DFT results

According to r²SCAN (VASP, relaxed, arrangements: 3), the arsenic jump along Se-O-Si(IV), with Se replacing Si(III), across the 131° Si-O-Si linkage no. 6 in model A of the Si(110)–SiO2 interface has an energy change in the hop of -1.01 eV.
According to HSE06 (VASP, on a learned potential's structure, mesh: 2), the Si⁰–Si²⁺–O migration pathway for sulfur at the interface of (001)-oriented silicon with SiO2 (model B, entry 30: Si–Si = 2.37 Å, Si–O–Si = 143°) has an energy change in the hop of 2.29 eV.
According to HSE06 (VASP, on relaxed structures, arrangements: 3), the Si(001)/SiO2 interface (model A, ε = +0.7%) with Si hopping via O-Si⁴⁺-O around site 19 (θ(Si-O-Si) = 144°, 155°) has an energy change in the hop of 1.18 eV.
According to HSE06 (VASP, on relaxed structures, arrangements: 3), the Si hop along Si³⁺–Ge–O (Ge on a second Si³⁺ site) in a-SiO2 with an O vacancy (entry 6, d(Si–Si) = 2.32 Å, ∠Si–O–Si = 155°) at a strain of -2.2% has an energy change in the hop of -0.830 eV.
At the HSE06 (VASP, on a learned potential's structure, mesh: 2) level, B hopping along Si²⁺-O-Si³⁺ at a Si(001)/SiO2 interface, model B (across 19: Si-O-Si 148°) at +7.5% strain shows an energy change in the hop of 0.130 eV.
At the r²SCAN (VASP, on a learned potential's structure, spin orbit: False) level, the Ge jump along Si(0)–Si(III)–O in Si(110)/SiO2 interface model A (entry 8, d(Si–Si) = 2.34 Å, ∠Si–O–Si = 134°) shows an energy change in the hop of -0.240 eV.
According to HSE06 (VASP, on a learned potential's structure, spin orbit: False), Ge hopping along Si⁴⁺-S(for O)-Si⁴⁺ in amorphous SiO2, model A (across 9: Si-O-Si 128°) at -3.9% strain with charge +1 has an energy change in the hop of 0.390 eV.
According to r²SCAN (VASP, relaxed, arrangements: 3), the Sb jump via Si3+–O–Si4+ in Si(110)–SiO2 interface model C (crossing site 5, ∠Si–O–Si = 132°) has an energy change in the hop of 0.130 eV.
At the r²SCAN (VASP, on a learned potential's structure, repeats: 2x2x1) level, the Si(0)-Si(III)-O hop of H at the interface of (110) silicon with SiO2 (structural model H, entry 52, 2.31 Å Si-Si bond, 146° Si-O-Si angle, strain +1.0%, system charge +1) shows an energy change in the hop of -0.02 eV.
At the HSE06 (VASP, on relaxed structures, mesh: 1, repeats: 2x2x1) level, N hopping along O-Si⁴⁺-O in amorphous SiO2, model A (around 59: Si-O-Si 133° and 174°) at +4.5% strain shows an energy change in the hop of 1.16 eV.
According to HSE06 (VASP, on relaxed structures, cutoff ev: 600, hybrid on mesh: True, spin orbit: False), the Ga atom diffusing along Si⁰–Si²⁺–O at the interface of SiO2 with (001)-oriented Si (model A, entry no. 32, Si–Si length 2.36 Å, Si–O–Si angle 142°) has an energy change in the hop of -1.75 eV.
At the HSE06 (CP2K, on relaxed structures, arrangements: 3) level, the P atom moving along an interfacial Si(III)-O-Si(III) unit in Si(110)/SiO2 (structure C, across site 19, Si-O-Si = 138°) shows an energy change in the hop of 0.130 eV.
At the DFT-HSE06 level, Te hopping along Ge(for Si⁰)-Si³⁺-O at a Si(001)/SiO2 interface, model A (entry 25: Si-Si 2.34 Å, Si-O-Si 140°) at -1.5% strain shows an energy change in the hop of 0.280 eV.
At the r²SCAN (VASP, relaxed, arrangements: 3) level, a single Li hop via Si⁰-Si²⁺-O (Si(001)/SiO2 interface, model A, entry no. 10, r(Si-Si) = 2.37 Å, θ(Si-O-Si) = 138°, strain ε = +6.0%) shows an energy change in the hop of -0.580 eV.
According to HSE06 (VASP, on relaxed structures, arrangements: 3), O migration along O–Si⁴⁺–O in amorphous SiO2 (model E, site 32, ∠Si–O–Si = 120° and 133°) has an energy change in the hop of 0.480 eV.
At the PET-MAD (a learned potential, repeats: 2x2x1) level, Pt migration along the O-Si⁴⁺-O pathway at the Si(110)/SiO2 interface under -0.1% strain (model G, around site 18, Si-O-Si angles 137° and 153°) shows an energy change in the hop of 1.38 eV.
At the PET-MAD (a learned potential) level, As hopping along Si⁰-Si²⁺-O at a rough Si(001)/SiO2 interface (entry 27: Si-Si 2.45 Å, Si-O-Si 142°) shows an energy change in the hop of 1.14 eV and a migration barrier of 1.98 eV.
According to DFT-HSE06, B hopping along Si⁰-Si³⁺-S(for O) at a Si(110)/SiO2 interface, model C (entry 1: Si-Si 2.43 Å, Si-O-Si 123°) at -3.0% strain with charge +1 has an energy change in the hop of 0.150 eV.
According to HSE06 (VASP, on a learned potential's structure), Cs hopping along NH(for O)-Si⁴⁺-O in amorphous SiO2, model A (around 116: Si-O-Si 154° and 141°) has an energy change in the hop of 1.34 eV.
At the DFT-HSE06 level, the Pb jump along Si(0)–Ge–O with Ge in place of Si(III) at the SiO2/Si(001) interface (model A, entry 2, d(Si–Si) = 2.33 Å, θ(Si–O–Si) = 124°) (remark: the structure didn't stay intact) shows an energy change in the hop of -1.35 eV.
At the HSE06 (VASP, on relaxed structures, arrangements: 3) level, Si(111)/SiO2 interface model A at a strain of +2.0% with one O atom hopping along Si(3+)-GeH2-Si(4+) (GeH2 replacing O, across #22, 141° Si-O-Si angle) shows an energy change in the hop of -0.190 eV.
According to PET-MAD (a learned potential), Si migration along NH–Si⁴⁺–O (NH substituting for O) at the Si(001)/SiO2 interface (model A, around site 28, Si–O–Si angles 148° and 148°) has an energy change in the hop of -0.730 eV and a migration barrier of 0.62 eV.
At the HSE06 (VASP, on relaxed structures, arrangements: 3) level, F hopping along Si⁰-Si³⁺-O at a Si(111)/SiO2 interface, model A (entry 45: Si-Si 2.36 Å, Si-O-Si 141°) with charge -1 shows an energy change in the hop of -1.51 eV.
At the PET-MAD (a learned potential) level, S hopping along Sn(for Si¹⁺)-Se(for O)-Ge(for Si⁴⁺) at a Si(111)/SiO2 interface, model C (across 20: Si-O-Si 135°) shows an energy change in the hop of 0.06 eV and a migration barrier of 1.03 eV.